[r2SCAN] Sb interstitial in amorphous SiBCN with an H content of 8%, charge 0, mean over cells (remark: not checked against measurements; the glass is a bond-switching model; charge or spin leaves the guest in some cells; the guest binds to a flaw of the glass in some cells; may be too low, as a lower state was found): migration barrier over 10 Å from the lowest-energy site = 2.58 eV
[r2SCAN] an extra Ir atom in amorphous Y2O3, charge 0, mean over cells (remark: not checked against measurements; a learned potential made the glass): migration barrier over 10 Å from the lowest-energy site = 3.07 eV
[r2SCAN] an extra Ni atom in amorphous Ga2O3, charge +2, mean over cells (remark: not checked against measurements; a learned potential made the glass): migration barrier over 10 Å from the lowest-energy site = 2.59 eV
[HSE06 on r2SCAN geometries] amorphous LaAlO3 with one added Sn atom, charge +2, mean over cells (remark: not checked against measurements; a learned potential made the glass; a lower path may be missing): migration barrier over 10 Å from the lowest-energy site = 3.04 eV